Within r²SCAN+rVV10, wurtzite ZnO with La on 4.17% of the cation sites and compensating vacancies on 2.08% of the cation sites (stress-free, one quasi-random Zn45La2O48 cell) (remark: not checked against measurements) is found to have an electromechanical coupling kt² of 10.1 %.